Formula & Space group & Case & Functional & Remark & Initial-state Zr 3d core-level shift ΔE$_{B}$ with respect to the perfect crystal for the atom at 3.3 Å from the defect centre [eV] & Zr 3d BE shift vs. the defect-free crystal in the initial-state approximation (single atom 3.4 Å from the defect centre, 3rd highest in value of 3 environments at this distance) [eV] & Initial-state Zr 3d core-level binding energy shift relative to the pristine crystal for an atom 3.4 Å from the defect center (2nd highest value among 3 inequivalent site types at that distance) [eV] & Initial-state Zr 3d core-level binding-energy shift relative to the perfect crystal (single atom 3.4 Å from the defect center, highest value among 3 inequivalent sites at that distance) [eV] \\
\hline
HfZrO4 & Pc & vacancy of Hf, polar orthorhombic phase, Hf and Zr in alternate (001) planes, charge -2 & DFT-r2SCAN & such values missed their lab check, which had only other elements & -0.50 & -0.64 & -0.45 & -0.23 \\